DFT results

r2SCAN meta-GGA gives CaPt2Cu3 (P6/mmm, #191) a color coordinate L* of 78, a redness (a*) of 2, a yellowness (b*) of 8 and a CIELAB chroma of 8.

r2SCAN meta-GGA predicts that C40 NbSi2 (P6222, #180) has a color coordinate L* of 77, a redness (a*) of -3, a yellowness (b*) of -1 and a CIELAB chroma of 3.

r2SCAN meta-GGA gives Sr2Ag9Zn6 (P6/mmm, #191) a color coordinate L* of 88, a redness (a*) of -3, a yellowness (b*) of 7 and a CIELAB chroma of 7.

r2SCAN meta-GGA predicts that ZrNbO4 (I41md, #109) has a color coordinate L* of 35, a redness (a*) of 5, a yellowness (b*) of -4 and a CIELAB chroma of 6.

r2SCAN meta-GGA gives HoIr (Pm-3m, #221) a color coordinate L* of 80, a redness (a*) of -1, a yellowness (b*) of 30 and a CIELAB chroma of 31.

r2SCAN meta-GGA gives SrPtIn3 (I4mm, #107) a color coordinate L* of 81, a redness (a*) of 6, a yellowness (b*) of 12 and a CIELAB chroma of 13.

r2SCAN meta-GGA gives HoGa (Cmcm) a color coordinate L* of 73, a redness (a*) of -1, a yellowness (b*) of 7 and a CIELAB chroma of 7.

r2SCAN meta-GGA predicts that Ba3PtAg (Cmmm) has a color coordinate L* of 67, a redness (a*) of 7, a yellowness (b*) of 13 and a CIELAB chroma of 15.

r2SCAN meta-GGA predicts that Mn3P (I-4, #82) has a color coordinate L* of 77, a redness (a*) of 1, a yellowness (b*) of 4 and a CIELAB chroma of 4.

r2SCAN meta-GGA predicts that ZrAu2Zn6 (C2/m, #12) has a color coordinate L* of 82, a redness (a*) of 1, a yellowness (b*) of -1 and a CIELAB chroma of 2.

r2SCAN meta-GGA gives Ca2Rh4GaAs3 (P-4m2, #115) a color coordinate L* of 78, a redness (a*) of 0.00, a yellowness (b*) of 8 and a CIELAB chroma of 8.

r2SCAN meta-GGA gives Ca2Pd4ZnGe3 (P-4m2, #115) a color coordinate L* of 84, a redness (a*) of -2, a yellowness (b*) of 8 and a CIELAB chroma of 8.

r2SCAN meta-GGA gives CaAg4Zn2 (I4/mmm, #139) a color coordinate L* of 89, a redness (a*) of -1, a yellowness (b*) of 4 and a CIELAB chroma of 4.

r2SCAN meta-GGA gives BaMg2GaGe (I4mm, #107) a color coordinate L* of 74, a redness (a*) of 6, a yellowness (b*) of 0.00 and a CIELAB chroma of 6.

r2SCAN+rVV10 gives La3AuN (P4/mbm, #127) a color coordinate L* of 77, a redness (a*) of -1, a yellowness (b*) of 8 and a CIELAB chroma of 9.

r2SCAN meta-GGA predicts that Cu2SnS3 (Cmc21, #36) has a color coordinate L* of 62, a redness (a*) of 3, a yellowness (b*) of 8 and a CIELAB chroma of 8.

r2SCAN meta-GGA gives Y2Ru4Ge3P (P4mm, #99) a color coordinate L* of 72, a redness (a*) of -3, a yellowness (b*) of 6 and a CIELAB chroma of 7.

r2SCAN meta-GGA predicts that ScTiRh6 (P4/mmm, #123) has a color coordinate L* of 85, a redness (a*) of -1, a yellowness (b*) of 7 and a CIELAB chroma of 7.

r2SCAN meta-GGA predicts that BaScIn2 (P4/mmm, #123) has a color coordinate L* of 80, a redness (a*) of -2, a yellowness (b*) of 8 and a CIELAB chroma of 8.

r2SCAN+rVV10 gives La4Sb2N2S (C2/m, #12) a color coordinate L* of 64, a redness (a*) of -1, a yellowness (b*) of -3 and a CIELAB chroma of 3.

r2SCAN meta-GGA predicts that Nb4CuGaC2 (P-6m2, #187) has a color coordinate L* of 74, a redness (a*) of -1, a yellowness (b*) of -1 and a CIELAB chroma of 2.

r2SCAN meta-GGA gives ScMo2 (P63/mmc) a color coordinate L* of 82, a redness (a*) of 4, a yellowness (b*) of 4 and a CIELAB chroma of 6.

r2SCAN meta-GGA gives Zr2CuAl (P4/mmm, #123) a color coordinate L* of 79, a redness (a*) of 3, a yellowness (b*) of 4 and a CIELAB chroma of 5.

r2SCAN meta-GGA predicts that Y6Ir2In (Immm, #71) has a color coordinate L* of 78, a redness (a*) of -3, a yellowness (b*) of 6 and a CIELAB chroma of 7.

r2SCAN+rVV10 gives Ba5SnCl5 (C2/m, #12) a color coordinate L* of 49, a redness (a*) of 0.00, a yellowness (b*) of 7 and a CIELAB chroma of 7.

r2SCAN meta-GGA gives TaNb5Ru6 (Immm, #71) a color coordinate L* of 81, a redness (a*) of -1, a yellowness (b*) of -1 and a CIELAB chroma of 1.

r2SCAN meta-GGA predicts that Ca3Cu2Al9 (Immm, #71) has a color coordinate L* of 81, a redness (a*) of 3, a yellowness (b*) of -2 and a CIELAB chroma of 3.

r2SCAN+rVV10 predicts that La6Pt2Se3S (C2/m, #12) has a color coordinate L* of 48, a redness (a*) of 8, a yellowness (b*) of -8 and a CIELAB chroma of 11.

r2SCAN meta-GGA gives VNiPt (Pmmn) a color coordinate L* of 83, a redness (a*) of 0.00, a yellowness (b*) of -5 and a CIELAB chroma of 5.

r2SCAN meta-GGA predicts that BaMg2AgGe (I4mm) has a color coordinate L* of 80, a redness (a*) of -5, a yellowness (b*) of 3 and a CIELAB chroma of 6.

r2SCAN meta-GGA predicts that CaPdSn4 (Cmmm, #65) has a color coordinate L* of 86, a redness (a*) of -2, a yellowness (b*) of 7 and a CIELAB chroma of 7.

r2SCAN meta-GGA gives Cr2Co3Ir3 (P-6m2) a color coordinate L* of 86, a redness (a*) of -2, a yellowness (b*) of 3 and a CIELAB chroma of 4.